According to r²SCAN, a Mo substitutional on Fe (MoFe) (site 2 of 5) in Fe₅Ni₃ (R3m, rhombohedral) (5% Mo doping) (remark: doubtful) has a DOS near EF (about ±0.4 eV) of 0.870 states/eV per atom, a spin polarization near EF of -59.86 %, a net spin magnetic moment per cell of 59.8 μB and a maximum site-projected spin moment of 2.957 μB.
According to r2SCAN+rVV10, a 2D sheet of W₂Mo₃S₁₀ (Cm, monoclinic) (2L) (remark: doubtful) has an EA of 4.34 eV.
At the HSE level, the (100) surface of PdCu8 (I4/mmm) (11.5 Å film) shows a computed bandgap energy of 0.00 eV.
According to r²SCAN, Mo₄Cr (I4/m, tetragonal) has a DOS near EF (about ±0.4 eV) of 0.655 states/eV per atom.
At the r²SCAN level, a Te substitutional on Sb (TeSb) in Sc₄AsSbBi₂ (P2/m, monoclinic) (site fraction 1/4) shows a substitution energy E_sub of -0.62 eV.
At the HSE level, SrCdH₄F₈ (F222, orthorhombic) shows an optical transition energy (median) of 18.34 eV and a mixing energy relative to SrH₂F₄ and CdH₂F₄ in the Fddd structure of 2.450 meV per atom.
According to vdW-DF3-opt1, a 2D sheet of Cu₂Te (Cmcm, orthorhombic) (2L) has a computed bandgap energy of 0.00 eV. When bulk Cu2Te (hexagonal) is measured, the band gap is 1.1 eV (300 K, direct, uncertain).
According to mBEEF, a Hg substitutional on Au (HgAu) (site 3 of 4) in Pd₃Au₈ (C2/m, monoclinic) (site fraction 1/24) has a DOS near EF (about ±0.4 eV) of 0.317 states/eV per atom.